Calculated properties

When a V_O filled by one H in amorphous In-Sn-O, In:Sn = 5:1 (mean over sites) is calculated with DD-PBE0 + transition-state theory with r2SCAN prefactors (remark: a learned potential made the glass; not checked against measurements; in r2SCAN it would probably ionise first at most sites), the common logarithm of the jump frequency in s⁻¹ for the lowest-barrier H migration step among metal cations, charge state +1, at 100 °C is -9.3, the common logarithm of the jump frequency in s⁻¹ for the lowest-barrier H migration step among metal cations, charge state +1, at 250 °C is -2.8 and the common logarithm of the jump frequency in s⁻¹ for the lowest-barrier H migration step among metal cations, charge state +1, at 400 °C is 0.7.
When H transfer to the surface (SiH$_4$* → SiH$_3$* + H*) on the Si-terminated Mo$_3$Si(110) slab with a preadsorbed O layer of 17.7 atoms nm⁻² (1.35 nm² cell) is calculated with r2SCAN+rVV10//rev-vdW-DF2 (remark: the same calculation in rev-vdW-DF2 missed its lab check on clean surfaces' barriers; the layer has a lower arrangement that the search missed; the surface itself rearranges; the layer rearranges into a lower form than its reference; may include a further rebuilding of the surface; a reactant or product has no intact minimum), the E$_{TS}$ relative to the gas-phase reactant is 1.60 eV and the transition-state energy relative to that on the clean surface, both referenced to the gas phase is 2.89 eV.
We ran transition-state theory with Eckart tunneling on PW6B95-D3(BJ)//ωB97X-D3(BJ) on the gas-phase protolysis MoCp2Cl2 + HCOOH → Mo(HCOO)CpCl2 + CpH (remark: the same calculation in ωB97M-V missed its lab check on rates; needs a change of spin, so may be far slower; another path, which needs no crossing of spins, may set the rate) and found that its log10 of the HPL rate coefficient (cm³ molecule⁻¹ s⁻¹) on the triplet PES at 100 °C is -32.3, its log10 of the HPL rate coefficient (cm³ molecule⁻¹ s⁻¹) on the triplet PES at 200 °C is -28.6, its log10 of the HPL rate coefficient (cm³ molecule⁻¹ s⁻¹) on the triplet PES at 300 °C is -26.2 and its log10 of the HPL rate coefficient (cm³ molecule⁻¹ s⁻¹) on the triplet PES at 400 °C is -24.3.
When the gas-phase dissociation Cr(CO)4(CNMe) → Cr(CO)4 + CNMe (CNMe: methyl isocyanide) is calculated with B2GP-PLYP-D3(BJ)//ωB97X-D3(BJ) (remark: not checked against measurements), the bond dissociation energy (BDE) at 0 K is 2.11 eV.
We ran rev-vdW-DF2 on an ordered monolayer of the thiol C10H5F17S (R-SH → RS* + H*, R = 1H,1H,2H,2H-perfluorodecyl, H* on a surface anion) on adsorbate-free monoclinic ZrO$_2$(001) surface (3.73 molecules per nm², 1 per cell) (remark: this kind of calculation missed its lab check; such tilts were far too large) and found that its cant angle of the chains from the surface normal is 21 degrees.
When boundary diffusion of Bi along the commensurate (coincidence) Cu(111)/3C-SiC(111) interface, Si termination (matched at 13:9 surface cells, rotated by 13.9°, SiC strained by -1.4% and -1.4%) is calculated with r²SCAN (remark: this method missed its lab check; an idealized interface), the Q = E$_f$ + E$_m$ along [$\bar{1}$01] (E$_f$ = 0 if no defect must form) is 1.75 eV, the Q = E$_f$ + E$_m$ along [1$\bar{2}$1] (E$_f$ = 0 if no defect must form) is 1.75 eV, the minimum activation energy over directions, referenced to bulk diffusion is 0.29 eV and the difference between grain-boundary and bulk activation energies plus segregation energy (lowest-barrier direction) is -0.36 eV.
When an In atom (bonded to 5 O at 2.14 to 2.16 Å) in amorphous oxide with a metal composition of In:Ga:Zn = 2:1:3 (defect-free, quenched sample 5) is calculated with LAK on r2SCAN geometries (remark: such values missed their lab check, which had only other elements; a learned potential made the glass), the ¹¹⁵In nuclear quadrupole coupling constant (C_Q) is 233 MHz.
When one impact of a neutral 50 eV Ar atom on adsorbate-free monoclinic HfO$_2$($\bar{1}$11) (incident at 55° from the normal, on a line that passes 1.49 Å from O 0.6 Å below the top and 0.70 Å from Hf 0.9 Å below the top, slab at 0 K, depths below the host's highest atom, negative above it) is calculated with r2SCAN molecular dynamics (remark: one trajectory, not a mean), the projectile nearest-neighbour distance after 25.9 fs is 2.77 Å, the projectile nearest-neighbour distance after 30.1 fs is 2.38 Å, the projectile nearest-neighbour distance after 43.5 fs is 1.97 Å, the projectile nearest-neighbour distance after 48.8 fs is 1.57 Å, the projectile nearest-neighbour distance after 55.7 fs is 1.57 Å and the projectile nearest-neighbour distance after 84.2 fs is 2.65 Å.
We ran r²SCAN on a nitrogen–zinc defect pair (N$_{\mathrm{O}}$–Zn$_{\mathrm{i}}$) in ZnO (zinc oxide) (charge +1, C1 symmetry, atom: the defect's N, with 5 Zn as neighbours) and found that its on-site IFC along the stiffest principal axis (rest of the lattice fixed) is 19.8 eV/Å², its middle eigenvalue of the on-site force-constant matrix with all other atoms held fixed is 16.1 eV/Å² and its lowest eigenvalue of the single-atom Hessian (all other atoms frozen) is 12.7 eV/Å².
When an O atom (bonded to 4 Zn; 3.58 Å from the defect) at interstitial H (charge -1; as a hydroxyl; nearest metals Zn at 2.4 Å, Zn at 2.5 Å, Zn at 2.7 Å, Zn at 2.8 Å and In at 2.8 Å) in amorphous InZnO_x (In/Zn = 1/5) is calculated with r²SCAN (remark: such values missed their lab check; a learned potential made the glass; it may ionize in a larger cell; metals trap two of the electrons, and in HSE06 such forms are almost never as stable as charge +1; includes a lasting rearrangement of the glass), the ¹⁷O QCC (C_Q) is 3.76 MHz and the EFG tensor asymmetry is 0.48.
When an In atom (bonded to 5 O and 1 H; to 6 O without the defect; 2.05 Å from the defect) at an O vacancy holding two H (charge 0; as two H on metals; the missing O was bonded to 3 In; nearest metals In at 2.0 Å, In at 2.1 Å, In at 2.2 Å, In at 3.3 Å and Zn at 3.3 Å) in amorphous InZnO_x (In/Zn = 5/1) is calculated with HSE06 on r2SCAN geometries (remark: such values missed their lab check, which had only other elements; a learned potential made the glass), the ¹¹⁵In nuclear quadrupole coupling constant (C_Q) is -180 MHz.
When tetragonal (P42/nmc) HfO2 with Si on 6.25% of the cation sites and Ti on 6.25% of the cation sites (stress-free, one quasi-random Hf28Si2Ti2O64 cell) is calculated with HSE06 (remark: not checked against measurements; the tetragonal cell is distorted, and is tetragonal only on average), the shortest pseudocubic lattice parameter is 5.013 Å, the intermediate pseudocubic lattice parameter is 5.026 Å and the long-axis lattice parameter of the pseudocubic cell is 5.258 Å.
When interstitial Li at the core of the 90° Shockley partial dislocation with As core atoms in BAs (boron arsenide) (#216) (Burgers vector 1/6⟨112⟩, line along ⟨110⟩, glide plane (111), core structure: glide set, with the double-period reconstruction, one defect per 13.5 Å of line) is calculated with r²SCAN, the shortest bond length of Li at the dislocation core in the -2 charge state is 2.23 Å, the q_Löwdin(Li) at the dislocation core, defect charge q = -2 is 0.73 e, the Hirshfeld μ(Li), core site, charge state -2 is 0.01 μ_B, the distance from the dislocation core center to the most stable site, q = -2 is 1.8 Å and the Voronoi excess volume, before segregation, of its most favourable core site at charge -2 is 3.4 %.
We ran r²SCAN on Al$_3$Sc (scandium trialuminide) (#221) (L12 structure, in compression along [110], other stresses relaxed) (remark: past the first instability in r2SCAN) and found that its strain energy at 30% compressive strain is 2526.6 meV/atom.
We ran PW6B95-D3(BJ)//ωB97X-D3(BJ) on the gas-phase ligand exchange Pt(MeCp)(CH3)3 + SiH(CH3)3 → PtH(MeCp)(CH3)2 + Si(CH3)4 (remark: not checked against measurements; part of the path wasn't followed, so the barrier may be higher; a far lower saddle may exist) and found that its activation enthalpy at 298 K relative to the separated reactants on the singlet surface is 179.2 kJ mol⁻¹.
We ran CCSD(T)//ωB97X-D3(BJ) on the protonolysis reaction SiBr$_2$(OCH$_3$)$_2$(g) + CH$_3$OH(g) → SiBr(OCH$_3$)$_3$(g) + HBr(g) and found that its Δ$_r$H(298 K) is -32.1 kJ mol⁻¹.
When an Al atom (bonded to 2 C and Cl, and to O of the surface) of intact adsorbed AlMe2Cl on hydroxylated (001) face of anatase-phase TiO$_2$ bearing 4.7 terminal OH groups per square nanometer (coverage 0.78 per nm²) is calculated with r2SCAN+rVV10 (remark: the real surface's full reconstruction is left out; at best metastable, as a reacted form is lower), the bond distance R(Al–C) is 1.96 Å, the bond distance R(Al–Cl) is 2.20 Å, the Al–O bond length to the surface is 1.88 Å and the height relative to the topmost heavy atom of the surface before adsorption is 1.8 Å.
We ran r2SCAN on HSE06 geometries on a carbon–magnesium defect pair (CO–MgAl) in α-alumina (charge 0, spin 1/2, about C1 symmetry, nucleus: O with 3 Al at 1.82 to 2.06 Å and 1 Mg at 2.05 Å, 2.54 Å from the atom with the most spin) (remark: in a test radical the isotropic part was over 25% off the all-electron value) and found that its isotropic part of the ¹⁷O hyperfine tensor is -31.6 MHz and its A$_{dip}$(¹⁷O) (A∥ = A$_{iso}$ + 2A_dip) is -9.71 MHz.
We ran HSE06 + one-dimensional multiphonon theory on an osmium-on-titanium substitution (OsTi) in tetragonal strontium titanate (#140) (net spin 3 μB at charge +1 and 2 μB at charge 0) (remark: the carrier changes its orbital on the way; depends on the cell's size; may include a distortion of the host itself; from an extrapolated curve; such values missed their lab check badly, and real capture can be far faster) and found that its σ$_n$(T = 300 K) for direct multiphonon capture of an electron at a defect of charge +1 is 1.4e-14 cm², its σ$_n$(T = 150 K) for direct multiphonon capture of an electron at a defect of charge +1 is 2.4e-14 cm², its σ$_n$(T = 450 K) for direct multiphonon capture of an electron at a defect of charge +1 is 1e-14 cm², its nonradiative electron capture coefficient at room temperature, direct multiphonon emission, for a center initially in charge state +1 is 1.7e-07 cm³/s and its thermal activation energy of σ$_n$ near 300 K, electron capture at q = +1 is -0.02 eV.
We ran RPBE on r2SCAN geometries on vacancy-mediated migration of iridium in AlSc (#221) (on Al's site, paired with a vacancy of Al) (remark: not checked against measurements) and found that its impurity–vacancy binding energy (positive if attractive) is 0.28 eV.
When the ligand transfer F* + TiCl4 → Cl* + TiFCl3, which hands Cl to a top Sn atom (originally bonded to 6 F; already with 1 Cl in place of as many F) on SnF$_4$(001) facet (1.65 nm² cell) is calculated with HSE06-D3(BJ)//r2SCAN+rVV10 (remark: not checked against measurements; the product has a lower form), the ΔE$_{rxn}$ (separated reactants → separated products) is 1.47 eV and the product desorption energy is 1.18 eV.
When solute Ag atoms in ZrC (zirconium carbide) (#225) (rich limits set by the pure elements or spontaneous vacancies, ignoring other compounds) is calculated with r²SCAN (remark: not checked against measurements), the equilibrium activation energy for diffusion by the interstitial mechanism, relative to its most stable site (Zr-rich limit) is 6.37 eV and the equilibrium activation energy for diffusion by the interstitial mechanism, relative to its most stable site (C-rich limit) is 5.22 eV.
When an O atom (in CO; bonded to C) of the adsorbed product of the step CoCp(CO)2 → Co(C5H5)(CO)* + CO* on uncovered (111) face of copper (coverage 1.14 per nm²) is calculated with r2SCAN+rVV10 (remark: not fully relaxed in its magnetic state; the product may have lower forms), the bond distance R(O–C) is 1.17 Å and the height relative to the topmost heavy atom of the surface before adsorption is 2.6 Å.
We ran PBEsol on Cu on the Ta site at the (10$\bar{1}$2) twin boundary in WC-type TaN (one solute atom per 0.69 nm²) (remark: not checked against measurements) and found that its minimum segregation energy over all sites, relative to a substitutional site in bulk TaN (negative if bound) is -1.50 eV.
When a C atom (in CH3; bonded to 3 H, and to 3 Mo of the surface) of the adsorbed product of the step InMe3 → InMe2* + Me* on Mo(110) with half a monolayer of O adsorbed at three-fold hollows in a (2×1) pattern (coverage 0.89 per nm²) is calculated with RPBE ΔSCF on r2SCAN+rVV10 geometries (remark: not checked against measurements; the product may have lower forms), the ΔBE(C 1s) vs. C bonded to 3 H and In in InMe3(g) (adsorbate-free surface work function added) is -0.54 eV.
We ran rev-vdW-DF2 on Ru(10$\bar{1}$0) with one Ru atom 0.7 Å below the surface replaced by Ir (remark: this method missed its lab check on pure metals) and found that its substitution energy E$_{sub}$ (Ir on the Ru site, elemental solid reference states) is -0.30 eV and its segregation energy E$_{seg}$ with respect to the same type of site at a depth of 4.6 Å (negative if this site is favoured) is -0.06 eV.
When the oxygen interstitial (O_i) in the vicinity of the monolayer MoS$_2$/a-Al$_2$O$_3$ interface (2.1 Å into the amorphous Al2O3 from interface 1, bonded to 1 Al + 1 O at charge +2, bonded to 2 Al + 1 H at charge -2, Fermi level at the VBM of monolayer MoS2, against O2 molecules) is calculated with r2SCAN+rVV10 (remark: one site in one model; the defect moves or rebonds away from this site; not checked against measurements), the E$_{form}$(q = -1) is 2.10 eV and the E$_{form}$(q = -2) is 2.47 eV.
When acetylacetone (enol) adsorbed on bare 4H-SiC(11-20) (coverage 0.93 per nm², intact) is calculated with r2SCAN+rVV10 (remark: at best metastable, as a reacted form is lower in r2SCAN+rVV10), the shortest C_ads–Si_surf bond distance is 1.92 Å, the shortest O_ads–Si_surf bond distance is 1.67 Å, the minimum C–C bond length, adsorbate to surface is 1.61 Å, the largest Δr(C–C) upon adsorption is 0.190 Å, the largest change in carbon-oxygen bond length on adsorption is 0.159 Å and the largest change in oxygen-hydrogen bond length on adsorption is -0.053 Å.
When a Ga atom (bonded to 5 O at 1.87 to 2.04 Å) in amorphous InGaO_x (In/Ga = 2/1) (defect-free, quenched sample 5) is calculated with LAK on r2SCAN geometries (remark: such values missed their lab check; a learned potential made the glass), the C_Q(⁷¹Ga) is 16.3 MHz.
When the (21$\bar{3}$0) 180° domain wall in wurtzite AgI (an IDB* with a kink every 2½ cells, whose step moves those kinks, at +3% biaxial strain across the polar axis) is calculated with r2SCAN+rVV10 (remark: not checked against measurements; the functionals may have ended in unlike forms of the wall), the domain wall energy is 15.3 mJ/m².
When WF$_6$ on clean GaP(110) (coverage 0.80 per nm², intact) is calculated with RPBE-D3//r2SCAN+rVV10 (remark: the same calculation in r2SCAN+rVV10 missed its lab check), the adsorption energy E$_{ads}$ (negative = exothermic) is -0.32 eV.
We ran B3LYP-D4/C-PCM on the fifth transition state in the aqueous cleavage of the Si-N bond of SiF3-N(SiH3)2 (a cluster model of silicon nitride) by water (2 further explicit waters, in pure water, associative path; at this point: Si-N breaks) and found that its distance between the central Si and the leaving N is 2.340 Å and its imaginary-mode frequency ν$_i$ (magnitude) is 170 cm^-1.